MS1 gives a neutral Hf vacancy defect (site 1 of 2) in hafnium tantalum carbide (Hf<sub>3</sub>Ta<sub>2</sub>C<sub>5</sub>) [C2/m] (pure-element reservoirs, 30-atom supercell) (remark: doubtful: it includes the strain energy of another functional's geometry) a defect formation enthalpy ΔH<sub>f</sub> of 6.4 eV.

r²SCAN+rVV10 gives a neutral Mo vacancy defect (8-fold site) in Ta-Mo-Fe compound Ta<sub>5</sub>Mo<sub>4</sub>Fe [P4/mmm] (pure-element reservoirs, 40-atom supercell) a defect formation enthalpy ΔH<sub>f</sub> of 3.7 eV.

PET-MAD-S 1.6 (machine-learned potential) predicts that a neutral Pd interstitial in HfPd5Zn [P4/mmm] (28-atom cell, from the pure elements) has a defect formation enthalpy ΔH<sub>f</sub> of 0.0 eV.

r2SCAN meta-GGA predicts that a neutral In vacancy (site 2 of 3) in In3Ga2Al2Sb7 [Cm] (42-atom cell, from the pure elements) has a defect formation enthalpy ΔH<sub>f</sub> of 2.4 eV.